Ca2Cu(Te2O4F2)(TeO3)2 (space group P-1, No. 2) by r²SCAN+U => maximum spin moment within an atomic sphere 0.70 Bohr magnetons
Ba3Hf2VO9 (space group C2/m, No. 12) by r²SCAN+U => bulk-to-shear modulus ratio 1.56, longitudinal sound velocity 6.33 km/s, speed of sound (transverse waves) 3.72 km/s, mean acoustic wave velocity 4.12 km/s, ΘD 512 K, κ_min 1.3 W m-1 K-1
SrTaO2N (space group C2221) by r²SCAN shifted to the HSE06 gap => calculated optical absorption onset relative to Eg 0.16 eV, optical absorption edge at 10 μm⁻¹ (direct transitions only) 3.02 eV, direct-transition absorption coefficient α(589 nm) 0.00 per μm, ideal solar cell efficiency η (thickness L = 0.5 μm, direct absorption) 16.3 %
CaCoB (space group P4/nmm, No. 129) by r²SCAN+rVV10 => plasma frequency 1.66 eV, square root of the mean-square Fermi velocity 3.30 ×10⁵ m/s, figure of merit ρ0λ 65.1 ×10⁻¹⁶ Ω m², ħω_p,min 1.30 eV, highest plasma frequency ωp in any direction 1.82 eV, product of resistivity and electron mean free path along the most favourable axis 54.7 ×10⁻¹⁶ Ω m²